First-principles data

DFT-PBEsol gives a neutral N-on-C antisite in Cs2FeNiC6N6 [Fm-3m] (32-atom cell) a net spin moment of the cell of 3 μB and a largest spin moment on one atom of 1.479 μB. DFT-PBEsol gives vanadium at the germanium position in cubic AgTlGeF6 [No. 216] (1 in 4) a net spin moment of the cell of 1 μB and a largest spin moment on one atom of 0.782 μB.